Computed values

* LaCrO4 in I41/amd: r2SCAN+U phonon free energy F$_{ph}$(50 K) 66 meV atom⁻¹, phonon free energy F$_{ph}$(100 K) 64 meV atom⁻¹, phonon free energy F$_{ph}$(200 K) 52 meV atom⁻¹, phonon free energy F$_{ph}$(298 K) 33 meV atom⁻¹, phonon free energy F$_{ph}$(600 K) -62 meV atom⁻¹, phonon free energy F$_{ph}$(1000 K) -242 meV atom⁻¹